DFT results

* LaRhGeO (P4/nmm), (100) surface, 6.2 Å film: hybrid DFT (HSE06) (remark: doubtful: it includes the strain energy of another functional's geometry) specific surface energy 1.3 J/m^2
* rhombohedral Ni2MoSi3 (R3m), (11-20)-oriented surface, 7.5 Å film: hybrid DFT (HSE06) (remark: doubtful: it includes the strain energy of another functional's geometry) specific surface energy 2.0 J/m^2
* tetragonal Ga4CuPt (P4/mmm), (101)-oriented surface, 6.7 Å film: HISS+SOC (remark: doubtful: it includes the strain energy of another functional's geometry) specific surface energy 0.9 J/m^2
* trigonal In2Hf6N (P-3m1), (10-10)-oriented surface, 10.8 Å film: r2SCAN+SOC specific surface energy 1.6 J/m^2
* perovskite HfCaS3, (100)-oriented surface, 7.0 Å film: PET-MAD-S 1.6+D3(BJ) (machine-learned potential) specific surface energy 0.9 J/m^2
* orthorhombic SnPdLa (Pnma), (001)-oriented surface, 7.9 Å film: DFT (PBEsol) specific surface energy 1.3 J/m^2
* La3FeGa3Ge2 (P-62m), (10-10) surface, 18.5 Å film: PET-OMat-S (machine-learned potential) specific surface energy 0.7 J/m^2
* hexagonal Al6Ga2Co (P-62m), (10-10)-oriented surface, 17.8 Å film: DFT (r2SCAN) specific surface energy 1.0 J/m^2